| crystal | space group | system | theory | remark | result |
|---|---|---|---|---|---|
| the gas-phase reaction BiH2(NEt2) → BiH2(NHEt) + C2H4 | - | - | ωB97M-V//PBE0-D3(BJ) | not checked against measurements | enthalpy change of the reaction at 298 K 71.9 kJ/mol; free energy change ΔG for the reaction at 298 K, 1 bar 22 kJ/mol; free energy change ΔG for the reaction at 500 K, 1 bar -12 kJ/mol; free energy change ΔG for the reaction at 700 K, 1 bar -46 kJ/mol |
| monoclinic ZrO2 | P2_1/c | As incorporated on the O sublattice, charge 0, spin 1/2, on the O site with 3 Zr at a mean 2.09 Å, about C1 symmetry, nucleus: O with 3 Zr at 2.03 to 2.29 Å, 2.62 Å from the atom with the most spin | HSE | this charge is never the stable one | l = 1 component of the spin population in the atom's PAW sphere 0.058 electrons |
| Mo5Si3 (molybdenum silicide) | I4/mcm | no deviation from stoichiometry | PBEsol + transition-state theory with r2SCAN vibrations | the same calculation in r2SCAN missed its lab check on diffusion in compounds; a lower path may exist | local Arrhenius slope −kB ∂ln D/∂(1/T) at 300 °C for net-transport, non-tracer D of Mo along c 3.21 eV; log₁₀(Dc / cm² s⁻¹) for net Mo transport at 100 °C (non-tracer) -44.9; log₁₀(Dc / cm² s⁻¹) for net Mo transport at 300 °C (non-tracer) -29.7; log₁₀(Dc / cm² s⁻¹) for net Mo transport at 400 °C (non-tracer) -25.5 |
| CF on H-terminated Si0.5Ge0.5(100)-(2×1), with one H per dimer atom | - | coverage 0.82 per nm², reacted: CHF (with H from the surface, on Ge and Si) | RPBE-D3//r2SCAN+rVV10 | not checked against measurements; one random arrangement of the alloy | reactive adsorption energy E_ads vs. gas-phase adsorbate (more negative = stronger binding) -3.69 eV |
| clean Ru(0001) | - | surface Ru atom (bonded to 9 Ru, and to Si of the adsorbate; level with the adsorbate-free surface's top heavy atom) beside reacted SiMe3(OEt) (split into C4H11OSi (on Ru) and CH3 (on Ru)), coverage 0.99 × 10¹⁴ cm⁻² | r2SCAN ΔSCF on r2SCAN+rVV10 geometries | its lab check passed, but had no case like this; other products may be lower | Ru 3d5/2 BE (vs. EF, one-point calibration to experiment) 279.58 eV; ΔBE(Ru 3d5/2) vs. the substrate peak -0.41 eV; initial-state term of ΔEB(Ru 3d5/2) relative to the substrate line -0.43 eV; final-state (screening) contribution to the Ru 3d5/2 binding energy shift from the substrate line 0.02 eV |
| adsorbate-free Mo(110) against non-crystalline Si3N4 with 4.3 NH2 and 4.3 NH per square nanometre | - | initial uptake of Mo(CO)6 with no inhibitor, precursor gas at 10 Pa | transition-state theory on r2SCAN+rVV10 (no better than guessing on published processes) | this method missed its lab check on sticking probabilities; first steps on ideal surfaces, not a film's selectivity; one patch of a glass that a learned potential made; the slab has a lower form; this approach missed its lab check on selectivity; uptake on Mo(110) may be too high | log10 of the uptake selectivity for Mo(110) over Si3N4 (ratio of rates) at 150 °C 11.8; log10 of the uptake selectivity for Mo(110) over Si3N4 (ratio of rates) at 250 °C 10.3; log10 of the uptake selectivity for Mo(110) over Si3N4 (ratio of rates) at 350 °C 9.3 |
| W(CO)6 adsorbed on bare TiN(111), ending in Ti | - | coverage 1.08 per nm², intact | vdW-DF2 | - | shortest adsorbate–surface W–Ti distance 2.75 Å |
| H_i in the W(110)/a-Al2O3/W(110) stack with 6.2 excess O per nm² | - | d = 1.2 Å from the electrode's outermost plane, interface 1, 8.8×10¹³ cm^-2 | HSE | one site in one model; not checked against measurements | formation energy at the metal gate Fermi level, chemical potential from H2 molecules -0.61 eV |
| ZnInGaO4 | R3m | Nb on In's site | HSE | - | ZPL position for hole capture by a center of charge +1 2.82 eV; relaxation energy E_rel (hole capture, initial charge +1) 0.99 eV; mean phonon energy ħω for hole capture at q = +1 72 meV; Huang–Rhys factor S (lower bound, hole capture, q = +1) 13.8; classical barrier height Eb for nonradiative h⁺ capture at q = +1 0.85 eV; emission maximum assuming radiative hole capture by a center of charge +1 1.83 eV |
| NH3 on Mo(110) | - | supercell area of 1.12 nm² | RPBE//rev-vdW-DF2 | - | integral adsorption energy per adsorbate at 0.9 nm⁻² (negative if bound) -0.67 eV; integral adsorption energy per adsorbate at 3.6 nm⁻² (negative if bound) -0.51 eV; integral adsorption energy per adsorbate at 5.3 nm⁻² (negative if bound) -0.34 eV; integral adsorption energy per adsorbate at 7.1 nm⁻² (negative if bound) -0.19 eV |
| gaseous ZrFCl3⁻ | - | doublet, anion of: trichlorofluorozirconium | ωB97X-D3(BJ) | - | Hirshfeld charge on Zr 0.40 e; Hirshfeld charge on F -0.33 e; Hirshfeld charge per Cl atom -0.35 e; Zr Hirshfeld spin population 0.85; F Hirshfeld spin population 0.02; Hirshfeld atomic spin population of each Cl 0.04 |
| Rh single atom on a free-standing 1H-MoSe2 monolayer with a single O-for-Se substitution in the top Se layer | - | - | rev-vdW-DF2 on r2SCAN+rVV10 geometries | not checked against measurements | penetration barrier from above, relative to the landing site 1.57 eV; activation energy for passing through the sheet from below, starting from the landing site 1.82 eV |
| Si-doped InGaZnO4 (R3m, 6.25% of In sites, 7.7×10²⁰ cm⁻³) | - | Ga and Zn ordered into separate layers, periodic impurities in the neutral charge state, lattice vectors from r2SCAN before doping, SOC off | r²SCAN | the same calculation in HSE06 missed its lab check | optical effective mass along the c axis (undoped host, rigid bands, same electron concentration) 0.395 m₀; basal-plane (⊥ c) electron conductivity mass of the pristine host under equivalent rigid-band n-type doping 0.389 m₀ |
| amorphous SiO2 with 4.1 OH per nm² | - | band of the rock of CH3 bonded to C (mixed with the C-C stretch of CH3 bonded to C; the higher in wavenumber of 2 such; 2 modes per cell) at the reacting site after the step O-H* + O-Hf(NEtMe)3* → (O)2Hf(NEtMe)2* + HNEtMe (earlier: Hf(NEtMe)4 binds at O-H and loses NEtMe as HNEtMe), 1.5 nm² cell | r2SCAN+rVV10 | not checked against measurements; one small patch, and a learned potential made the glass; the product may have lower forms | IIR per cell (E ⊥ surface) 4.7 km/mol |
| bare Ta(110) | - | ordered monolayer of the carboxylic acid C19H38O2 (R-COOH → RCOO* + ½ H2, R = octadecyl), 4.35 molecules per nm², 1 per cell | BEEF-vdW on rev-vdW-DF2 geometries | not checked against measurements | work function of the bare surface 5.01 eV |
| CH3CH2CH2C–NiSi(010) adsorption system (nickel/silicon surface termination, Miller indices in the b < a < c setting) | - | - | rev-vdW-DF2 | - | net QTAIM charge on the adsorbate -1.46 e; work function shift on adsorption at 1 adsorbate per 1.16 nm² -0.32 eV; upper end of the adsorbate's harmonic vibrational spectrum 3003 1/cm |
| gas-phase dissociation GeHMe3⁺ → GeHMe2⁺ + CH3 | - | - | ωB97M-V//ωB97X-D3(BJ) | not checked against measurements | reaction energy for dissociation at 0 K 0.81 eV |
| Ag | Fm-3m | freestanding nanowire (growth direction [110], diameter 0.78 nm), 8 atoms/cell | PBEsol + non-self-consistent spin-orbit coupling on rescaled r2SCAN geometries | - | density of states at the Fermi level 0.272 states/(eV atom) |
| P21/c HfO2 with 3.12% of the cations replaced by Sr, charge-balanced by O vacancies at 1.56% site concentration | - | zero pressure, one Hf31SrO63 SQS | r²SCAN | not checked against measurements | energy referenced to the polar Pca21 structure -48.2 meV per formula unit |
| NiAl | Pm-3m | W migration by the vacancy mechanism, on Al's site, paired with a vacancy of Al | r²SCAN | not checked against measurements; activation energies built on it missed their lab check | barrier to long-range 3D migration 2.67 eV; E_saddle,max (solute hops) − E_min (solute–vacancy pair) 2.67 eV |
| 2D SnS (monolayer, SnS prototype) | - | biaxially strained by +1%, initialized in a polar state and then relaxed | HSE06 on r2SCAN+rVV10 geometries | not checked against measurements | absolute Γ-point VBM position (referenced to the vacuum above) -5.174 eV; conduction band edge Ec at 0.80 of the Γ–Y distance from the zone center, relative to the vacuum level on the upper side -2.893 eV |
| the gas-phase ion-pair formation e⁻ + SiCl2(SH) → SiCl(SH)⁺ + Cl⁻ + e⁻ | - | - | ωB97M-V//ωB97X-D3(BJ) | not checked against measurements | thermochemical threshold Eth(0 K) 8.22 eV |
| interstitial O2 in an amorphous In–Ga–Zn oxide with atomic ratio In:Ga:Zn = 2:1:1 | - | at a site beside a void where it rests at charge 0 as a triplet O2 molecule, with O bonded to In at 2.61 Å, and O bonded to Zn at 2.30 Å, Fermi level at the conduction band minimum, against O2 gas | HSE06 (relaxed in HSE06) | a learned potential made the glass; not checked against measurements, and a related check on crystals missed; without dispersion; one site in one model; includes a lasting rearrangement of the glass | E_form, charge state -1 0.57 eV; E_form, charge state -2 -0.12 eV |
| hydrogenated amorphous silicon nitride (SiN:H) with 20% H (modelled as Si44N62H26) | - | one N2 molecule, at one cell's bottleneck, in a ring of 9 Si and 9 N atoms, centred 1.68 Å from the nearest atom of the undisturbed glass, closest contact N to H 2.06 Å, at the transition state | r2SCAN+rVV10 | the glass is a bond-switching model; for the intact gas, which may also react with the glass | harmonic wavenumber ν̃ of the highest-frequency guest mode in a rigid glass matrix 2440 1/cm; 2nd highest guest harmonic frequency in the frozen-host approximation 310 1/cm; 3rd highest harmonic normal-mode frequency of the gas species with the glass network fixed 250 1/cm; 4th highest harmonic vibrational wavenumber of the guest in the rigid glass 220 1/cm; 5th highest harmonic vibrational wavenumber of the guest in the rigid glass 170 1/cm |
| reaction Ti(CH3CH(CH3)O)4* + H* → Ti(CH3CH(CH3)O)3* + CH3CH(CH3)OH* on Si-terminated C49-TiSi2(021) (axes a < c < b) | - | - | harmonic transition-state theory on r2SCAN+rVV10//rev-vdW-DF2 | the same calculation in rev-vdW-DF2 missed its lab check on barriers; the saddle is only one stage's, and another may be higher; a lower path, on which other bonds change too, may exist; DFT didn't follow the whole path | log10 of the forward rate constant in s⁻¹ at 200 °C, per site at unit coverages -9.8; log10 of the forward rate constant in s⁻¹ at 300 °C, per site at unit coverages -5.7; log10 of the forward rate constant in s⁻¹ at 400 °C, per site at unit coverages -2.7; log10 of the backward rate constant in site⁻¹ s⁻¹ at 300 °C and unit coverages 0.6 |
| lanthanum-doped wurtzite AlN (16.7% of cation sites) | - | film orientation (0001), +3% biaxial strain, Al40La8N48 simulation cell, one quasi-random structure | r2SCAN+rVV10 | not checked against measurements | piezoelectrically stiffened longitudinal sound velocity along the c axis 8.44 km s⁻¹ |
| free-standing graphene sheet with a six-atom vacancy (one ring), N substituted at its 6 edge sites and one CO molecule on top | - | - | RPBE-D3(0) on r2SCAN+rVV10 geometries | r2SCAN+rVV10 missed its lab check on the few such cases measured | E(physisorbed system) − E(clean surface) − E(free adsorbate) -0.191 eV |
| surface obtained by adding 4.7 O atoms per nm² to bare W(110) | - | recoil ejection of O from the surface, momentum imparted along the outward normal to O lying 0.01 Å below the uppermost atom and held to the surface by 3 O-W bonds, 0.85 nm² surface cell at 0 K | r2SCAN+rVV10 on r2SCAN geometries | the same calculation in r2SCAN missed its lab check on differences between elements' cohesive energies | E_removal (neutral O to infinite separation, unrelaxed) 7.54 eV |
| isolated neutral Sr–Sn atom pair | - | unrestricted formalism, lowest electronic state obtained | scalar-relativistic r2SCAN | spin-contaminated, so the true ground state's may differ | Nα − Nβ at R = 2.6 Å 2; Nα − Nβ at R = 2.8 Å 2 |
| electron-attachment-induced PH3 loss from gas-phase AlH(PH3) giving AlH⁻ | - | - | PBE0-D3(BJ)//ωB97X-D3(BJ) | not checked against measurements | thermochemical threshold Eth(0 K) 0.04 eV |
| 4H-SiC | - | Ni interstitial defect, 4H polytype, charge +2, spin 1, about C3v symmetry, nucleus: Ni with 6 C at 2.08 to 2.26 Å and 6 Si at 2.15 to 2.56 Å, part of the defect and with the most spin | PBEsol on HSE06 geometries | - | local spin population from Voronoi analysis 0.992 electrons |
| second transition state in the aqueous cleavage of the Si-C bond of Si(OH)3-CH3 (a cluster model of a low-k organosilicate) by F⁻ with NH4⁺ | - | 3 further explicit waters, etchant at 1 mol/L, its parts already together, associative path; at this point: Si-C breaks and H transfer | ωB97M-V/SMD//B3LYP-D4 | - | Si(central)–C(leaving) Wiberg index 0.25; IAO partial charge of the central Si 1.91 e; leaving C atom charge (IAO) -0.98 e |